formula & case & method & remark & result \\
\hline
a-SiO$_{2}$ slab with 4.1 surface OH per nm² & (3-aminopropyl)triethoxysilane adsorbed, in-plane cell area 1.45 nm² & r2SCAN+rVV10 & one patch of a glass that a learned potential made; the slab has a lower form & closest O···H contact, O of the molecule to H of the surface 1.65 Å; maximum Si-O bond elongation upon adsorption 6 %; Q$_{Bader}$(adsorbate) 0.10 e \\
a-Al$_{2}$O$_{3}$ slab with 7.2 surface OH per nm² & MoO2Cl2 adsorbed on a full inhibitor layer of phenol (bound by phenol + OH* → C6H5O* + H2O; 3.6 per nm²), less one molecule per cell,, in-plane cell area 1.11 nm² & r2SCAN+rVV10 & one patch of a glass that a learned potential made; the slab has a lower form & closest O···H contact, O of the molecule to H of the surface 1.91 Å; closest O···Al contact, O of the molecule to Al of the surface 1.99 Å; z(Mo, precursor) − z(top heavy atom, undisturbed layer) -2.2 Å; Q$_{Bader}$(adsorbate) -0.19 e \\
a-Si$_{3}$N$_{4}$ with 4.3 NH$_{2}$/nm² and 4.3 NH/nm² & Mo(CO)6 adsorbed on a full inhibitor layer of butylamine (bound by BuNH2 → C4H11N*; 1.7 per nm²), less one molecule per cell,, in-plane cell area 1.16 nm² & r2SCAN+rVV10 & one patch of a glass that a learned potential made; the slab has a lower form & closest O···H contact, O of the molecule to H of the surface 2.18 Å; z(Mo, precursor) − z(top heavy atom, undisturbed layer) -0.1 Å; Q$_{Bader}$(adsorbate) -0.04 e \\